amorphous SiO2 with 4.1 OH per nm², surface O atom (bonded to H and Si, and to Al of the adsorbate; donating an H bond to O; 0.1 Å below the adsorbate-free surface's top heavy atom) beside intact adsorbed AlMe3, coverage 0.69 per nm² by PBEsol ΔSCF on r2SCAN+rVV10 geometries (remark: its lab check passed, but had no case like this; one small patch, and a learned potential made the glass; the surface is metastable, as it has a lower form; at best metastable, as a reacted form is lower) => core-level O 1s binding energy (from the vacuum level of the adsorbate-free surface, calibrated to one measured line) 538.67 eV, core-level O 1s binding-energy shift (relative to the substrate's own line) 0.51 eV
amorphous Al2O3 with 7.2 OH per nm², surface O atom (bonded to 3 Al; accepting an H bond from O; 2.9 Å below the adsorbate-free surface's top heavy atom) beside intact adsorbed SiH2I2, coverage 0.90 per nm² by r2SCAN ΔSCF on r2SCAN+rVV10 geometries (remark: its lab check passed, but had no case like this; one small patch, and a learned potential made the glass; the surface is metastable, as it has a lower form; partly dissociated, with a bond stretched by over 18%; a bond of the surface opens) => core-level O 1s binding energy (from the vacuum level of the adsorbate-free surface, calibrated to one measured line) 536.08 eV, core-level O 1s binding-energy shift (relative to the substrate's own line) 0.04 eV, initial-state part of the O 1s shift (relative to the substrate's own line) 0.00 eV, final-state (screening) part of the O 1s shift (relative to the substrate's own line) 0.04 eV